Computed values

PBE gives a neutral O vacancy (next to 2 Si) in HfSiO4 in Cmmm (24-atom cell) a mean outward shift of the defect site's first shell of neighbours of 0.323 Å and a largest shift of a host atom of 0.359 Å.
r²SCAN predicts that V_N^{0} (next to 2 Al, 2 In and 2 Sc) in Sc2InAl3N6 in Cm, No. 8 (36-atom simulation cell) has a mean outward shift of the defect site's first shell of neighbours of 0.015 Å and a largest shift of a host atom of 0.185 Å.
PBE predicts that Ga_As^{0} in GaAs in I-4m2, No. 119 ((001)-oriented, in-plane biaxial strain of -2%, supercell size 32 atoms) has a mean outward shift of the defect site's first shell of neighbours of -0.014 Å and a largest shift of a host atom of 0.077 Å.
PBE predicts that Ge_C^{0} (site 2 of 5) in Si6C5Ge in P1, No. 1 (24-atom simulation cell) has a mean outward shift of the defect site's first shell of neighbours of 0.282 Å and a largest shift of a host atom of 0.508 Å.